Computed values

PBEsol on r²SCAN+rVV10 geometries predicts that a free-standing (0001) film of 7 cation layers cut from wurtzite (P63mc) GaN (2×2 cell, with 3 × (OH⁻ added on the positive face and H⁺ added on the negative face), doped with 1 Al for Ga per 35 Å² cell, dopants in the outermost cation layer at the polarization's positive face) (remark: not checked against measurements) has a solution energy (taking up wurtzite AlN and giving off wurtzite GaN) of -0.503 eV per Al.